Calculated properties

| Compound | Space group | Functional | m$_{e}$* (DOS) [m0] | N$_{c}$ at 300 K [per cm³] | Energy distance from the lowest conduction band to the next [eV] | Effective mass (holes) [m0] | m*$_{DOS}$,h [m0] | Effective valence band density of states (300 K) [per cm³] |
|---|---|---|---|---|---|---|---|---|
| YAgSnS3 | Pnma | r2SCAN | 1.0 | 2.7e+19 | 0.10 | 1.1 | 1.6 | 5.1e+19 |
| rhombohedral Al$_{3}$Rb$_{2}$CsF$_{12}$ | R$\bar{3}$m | r2SCAN | 0.53 | 9.7e+18 | 2.05 | 7.9 | 18 | 1.8e+21 |